First-principles data

Q: What does rev-vdW-DF2 give for the reaction Mo(PF3)* → Mo* + PF3* on Mo(110) (remark: this method missed its lab check; no saddle, as the path falls straight to the products; the top lies below the separated reactants or products)?
A: The E$_{a}$ along the proposed path (from the adsorbed reactant) is 0.24 eV.

Task: estimate the RPBE//rev-vdW-DF2 result for the reaction SiHCH3* → SiCH3* + H* on Si-terminated hexagonal MoSi2(10-11) (remark: no saddle was found on the path).
Answer: E$_{a}$ along the proposed path (from the adsorbed reactant) 0.01 eV